Formula & Symmetry & Functional & Remark & Result \\
\hline
Cu₂HgSSeSiTe₂ & Cm & DFT-PBEsol & - & atomic volume 23.8 Å^3/atom \\
AgAsIn₂S₂ & I4̄m2 & r2SCAN+rVV10 & - & heat of formation -0.50 eV atom⁻¹ \\
AgBr₄Cl₄Cu₃ & C2/m & DFT (LDA) & doubtful & mixing energy relative to AgBrCl and CuBrCl in the P2/m structure 6.348 meV per atom \\
Ti2RhAl3 & P3m1 & vdW-DF-C09 & - & density of states within about 0.2 eV of the Fermi energy 0.596 states/eV per atom \\